Computed values

Calculations on amorphous 92Nb₂O₅·8La₂O₃ with r2SCAN+rVV10 (remark: a learned potential made the glass) yield a harmonic c_V at 500 K of 0.557 kJ/(kg K) and a harmonic c_V at 600 K of 0.577 kJ/(kg K).
Calculations on amorphous Co₈₆Zr₈B₆ with r²SCAN (remark: a learned potential made the glass) yield a harmonic c_V at 500 K of 0.410 kJ/(kg K) and a harmonic c_V at 600 K of 0.415 kJ/(kg K).
Calculations on amorphous Ge₂₅Se₇₅ with r2SCAN+rVV10 (remark: a learned potential made the glass) yield a harmonic c_V at 100 K of 0.217 kJ/(kg K), a harmonic c_V at 150 K of 0.262 kJ/(kg K), a harmonic c_V at 200 K of 0.284 kJ/(kg K), a harmonic c_V at 250 K of 0.297 kJ/(kg K), a harmonic c_V at room temperature of 0.304 kJ/(kg K) and a harmonic c_V at 400 K of 0.312 kJ/(kg K).
Calculations on amorphous Ge₂₈Se₇₂ with r2SCAN+rVV10 (remark: a learned potential made the glass) yield a harmonic c_V at 100 K of 0.216 kJ/(kg K), a harmonic c_V at 150 K of 0.261 kJ/(kg K), a harmonic c_V at 200 K of 0.284 kJ/(kg K), a harmonic c_V at 250 K of 0.297 kJ/(kg K), a harmonic c_V at room temperature of 0.304 kJ/(kg K) and a harmonic c_V at 400 K of 0.312 kJ/(kg K).
Calculations on amorphous Ge₄₇Te₂₅Se₂₈ with r2SCAN+rVV10 (remark: a learned potential made the glass) yield a harmonic c_V at 100 K of 0.211 kJ/(kg K), a harmonic c_V at 150 K of 0.244 kJ/(kg K), a harmonic c_V at 200 K of 0.260 kJ/(kg K), a harmonic c_V at 250 K of 0.267 kJ/(kg K), a harmonic c_V at room temperature of 0.272 kJ/(kg K) and a harmonic c_V at 400 K of 0.277 kJ/(kg K).
Calculations on amorphous Fe67B28Hf5 with r²SCAN (remark: a learned potential made the glass) yield a harmonic c_V at 500 K of 0.470 kJ/(kg K) and a harmonic c_V at 600 K of 0.480 kJ/(kg K).
Calculations on amorphous 76.6SiO₂·17TiO₂·6.4Al₂O₃ with r2SCAN+rVV10 (remark: a learned potential made the glass) yield a harmonic c_V at 100 K of 0.262 kJ/(kg K), a harmonic c_V at 150 K of 0.411 kJ/(kg K), a harmonic c_V at 200 K of 0.536 kJ/(kg K), a harmonic c_V at 250 K of 0.640 kJ/(kg K), a harmonic c_V at room temperature of 0.726 kJ/(kg K) and a harmonic c_V at 400 K of 0.855 kJ/(kg K).
Calculations on amorphous Si51Al49 oxynitride with 12% N with r2SCAN+rVV10 (remark: a learned potential made the glass) yield a harmonic c_V at 100 K of 0.238 kJ/(kg K), a harmonic c_V at 150 K of 0.400 kJ/(kg K), a harmonic c_V at 200 K of 0.540 kJ/(kg K), a harmonic c_V at 250 K of 0.658 kJ/(kg K), a harmonic c_V at room temperature of 0.755 kJ/(kg K) and a harmonic c_V at 400 K of 0.897 kJ/(kg K).
Calculations on amorphous 44.9In₂O₃·34.8SnO₂·20.3WO₃ with r2SCAN+rVV10 (remark: a learned potential made the glass) yield a harmonic c_V at 100 K of 0.159 kJ/(kg K), a harmonic c_V at 150 K of 0.229 kJ/(kg K), a harmonic c_V at 200 K of 0.283 kJ/(kg K), a harmonic c_V at 250 K of 0.322 kJ/(kg K), a harmonic c_V at room temperature of 0.351 kJ/(kg K) and a harmonic c_V at 400 K of 0.388 kJ/(kg K).
With r2SCAN+rVV10, we obtain for amorphous 46In₂O₃·33.6SnO₂·11.7SiO₂·8.8WO₃ (remark: a learned potential made the glass) a harmonic c_V at 500 K of 0.433 kJ/(kg K) and a harmonic c_V at 600 K of 0.448 kJ/(kg K).
Calculations on amorphous 31.2Y₂O₃·28.8Ta₂O₅·40TiO₂ with r2SCAN+rVV10 (remark: a learned potential made the glass) yield a harmonic c_V at 100 K of 0.161 kJ/(kg K), a harmonic c_V at 150 K of 0.243 kJ/(kg K), a harmonic c_V at 200 K of 0.307 kJ/(kg K), a harmonic c_V at 250 K of 0.354 kJ/(kg K), a harmonic c_V at room temperature of 0.389 kJ/(kg K) and a harmonic c_V at 400 K of 0.435 kJ/(kg K).
With r2SCAN+rVV10, we obtain for amorphous In₆Se₆₇S₂₇ (remark: a learned potential made the glass) a harmonic c_V at 500 K of 0.355 kJ/(kg K) and a harmonic c_V at 600 K of 0.358 kJ/(kg K).
With r²SCAN, we obtain for amorphous Mo56Ni32Nb12 (remark: a learned potential made the glass) a harmonic c_V at 500 K of 0.291 kJ/(kg K) and a harmonic c_V at 600 K of 0.293 kJ/(kg K).
Calculations on amorphous Co₈₇Zr₇B₆ with r²SCAN (remark: a learned potential made the glass; some cells are partly ordered) yield a harmonic c_V at 100 K of 0.230 kJ/(kg K), a harmonic c_V at 150 K of 0.309 kJ/(kg K), a harmonic c_V at 200 K of 0.351 kJ/(kg K), a harmonic c_V at 250 K of 0.375 kJ/(kg K), a harmonic c_V at room temperature of 0.389 kJ/(kg K) and a harmonic c_V at 400 K of 0.405 kJ/(kg K).
Calculations on amorphous Fe₈₂Nb₁₈ with r²SCAN (remark: a learned potential made the glass) yield a harmonic c_V at 100 K of 0.228 kJ/(kg K), a harmonic c_V at 150 K of 0.302 kJ/(kg K), a harmonic c_V at 200 K of 0.339 kJ/(kg K), a harmonic c_V at 250 K of 0.358 kJ/(kg K), a harmonic c_V at room temperature of 0.370 kJ/(kg K) and a harmonic c_V at 400 K of 0.382 kJ/(kg K).
Calculations on amorphous La92Hf8 oxide with r2SCAN+rVV10 (remark: a learned potential made the glass) yield a harmonic c_V at 100 K of 0.170 kJ/(kg K), a harmonic c_V at 150 K of 0.237 kJ/(kg K), a harmonic c_V at 200 K of 0.280 kJ/(kg K), a harmonic c_V at 250 K of 0.307 kJ/(kg K), a harmonic c_V at room temperature of 0.326 kJ/(kg K) and a harmonic c_V at 400 K of 0.347 kJ/(kg K).
Calculations on amorphous Ge34Te40Se26 with r2SCAN+rVV10 (remark: a learned potential made the glass) yield a harmonic c_V at 100 K of 0.192 kJ/(kg K), a harmonic c_V at 150 K of 0.222 kJ/(kg K), a harmonic c_V at 200 K of 0.237 kJ/(kg K), a harmonic c_V at 250 K of 0.244 kJ/(kg K), a harmonic c_V at room temperature of 0.248 kJ/(kg K) and a harmonic c_V at 400 K of 0.253 kJ/(kg K).
With r2SCAN+rVV10, we obtain for amorphous 72.9Nb₂O₅·14Ga₂O₃·13.1TiO₂ (remark: a learned potential made the glass; the cells have voids) a harmonic c_V at 500 K of 0.588 kJ/(kg K) and a harmonic c_V at 600 K of 0.610 kJ/(kg K).
Calculations on amorphous C50Si30H14B6 at 2.181 g/cm³ with r2SCAN+rVV10 (remark: a learned potential made the glass) yield a harmonic c_V at 100 K of 0.179 kJ/(kg K), a harmonic c_V at 150 K of 0.357 kJ/(kg K), a harmonic c_V at 200 K of 0.533 kJ/(kg K), a harmonic c_V at 250 K of 0.692 kJ/(kg K), a harmonic c_V at room temperature of 0.830 kJ/(kg K) and a harmonic c_V at 400 K of 1.04 kJ/(kg K).
Calculations on amorphous HfO₀.₈₃₉N₀.₇₇₄ with r2SCAN+rVV10 (remark: a learned potential made the glass) yield a harmonic c_V at 100 K of 0.108 kJ/(kg K), a harmonic c_V at 150 K of 0.155 kJ/(kg K), a harmonic c_V at 200 K of 0.193 kJ/(kg K), a harmonic c_V at 250 K of 0.222 kJ/(kg K), a harmonic c_V at room temperature of 0.243 kJ/(kg K) and a harmonic c_V at 400 K of 0.271 kJ/(kg K).
With r²SCAN, we obtain for amorphous Ca54Ti21Zr18Ni7 (remark: a learned potential made the glass; the alloy has partly unmixed) a harmonic c_V at 500 K of 0.471 kJ/(kg K) and a harmonic c_V at 600 K of 0.473 kJ/(kg K).
With r2SCAN+rVV10, we obtain for amorphous 93.6TiO₂·6.4Sc₂O₃ (remark: a learned potential made the glass) a harmonic c_V at 100 K of 0.238 kJ/(kg K), a harmonic c_V at 150 K of 0.393 kJ/(kg K), a harmonic c_V at 200 K of 0.517 kJ/(kg K), a harmonic c_V at 250 K of 0.611 kJ/(kg K), a harmonic c_V at room temperature of 0.680 kJ/(kg K) and a harmonic c_V at 400 K of 0.769 kJ/(kg K).
Calculations on amorphous 58.8Ta₂O₅·16.7Ga₂O₃·24.6BaO with r2SCAN+rVV10 (remark: a learned potential made the glass) yield a harmonic c_V at 500 K of 0.365 kJ/(kg K) and a harmonic c_V at 600 K of 0.378 kJ/(kg K).
With r2SCAN+rVV10, we obtain for amorphous 66.7SiO₂·20B₂O₃·13.3P₂O₅ (remark: a learned potential made the glass) a harmonic c_V at 500 K of 1.02 kJ/(kg K) and a harmonic c_V at 600 K of 1.09 kJ/(kg K).
Calculations on amorphous Ta₆₂Nb₂₃Pd₇B₈ with r²SCAN (remark: a learned potential made the glass) yield a harmonic c_V at 100 K of 0.119 kJ/(kg K), a harmonic c_V at 150 K of 0.143 kJ/(kg K), a harmonic c_V at 200 K of 0.154 kJ/(kg K), a harmonic c_V at 250 K of 0.160 kJ/(kg K), a harmonic c_V at room temperature of 0.164 kJ/(kg K) and a harmonic c_V at 400 K of 0.169 kJ/(kg K).
Calculations on amorphous Al65Si35 oxynitride with 37% N with r2SCAN+rVV10 (remark: a learned potential made the glass) yield a harmonic c_V at 500 K of 0.992 kJ/(kg K) and a harmonic c_V at 600 K of 1.05 kJ/(kg K).
With r2SCAN+rVV10, we obtain for amorphous Sb₁₁Se₈₉ (remark: a learned potential made the glass) a harmonic c_V at 500 K of 0.294 kJ/(kg K) and a harmonic c_V at 600 K of 0.295 kJ/(kg K).
With r2SCAN+rVV10, we obtain for amorphous 43.9HfO₂·34.1ZrO₂·12.2Y₂O₃·9.8Sc₂O₃ (remark: a learned potential made the glass) a harmonic c_V at 500 K of 0.440 kJ/(kg K) and a harmonic c_V at 600 K of 0.454 kJ/(kg K).
Calculations on amorphous Ge28As21Se51 with r2SCAN+rVV10 (remark: a learned potential made the glass) yield a harmonic c_V at 500 K of 0.320 kJ/(kg K) and a harmonic c_V at 600 K of 0.322 kJ/(kg K).
With r2SCAN+rVV10, we obtain for amorphous 77In₂O₃·23WO₃ (remark: a learned potential made the glass) a harmonic c_V at 100 K of 0.161 kJ/(kg K), a harmonic c_V at 150 K of 0.230 kJ/(kg K), a harmonic c_V at 200 K of 0.283 kJ/(kg K), a harmonic c_V at 250 K of 0.321 kJ/(kg K), a harmonic c_V at room temperature of 0.348 kJ/(kg K) and a harmonic c_V at 400 K of 0.383 kJ/(kg K).
Calculations on amorphous B₁₉C₆₁N₈H₁₂ (2.647 g/cc) with r2SCAN+rVV10 (remark: a learned potential made the glass; the glass is under strong stress) yield a harmonic c_V at 500 K of 1.38 kJ/(kg K) and a harmonic c_V at 600 K of 1.57 kJ/(kg K).
With r2SCAN+rVV10, we obtain for amorphous Al₀.₆₂Si₀.₃₈O₀.₆₇₆N₀.₆₇₆ (remark: a learned potential made the glass) a harmonic c_V at 500 K of 0.989 kJ/(kg K) and a harmonic c_V at 600 K of 1.05 kJ/(kg K).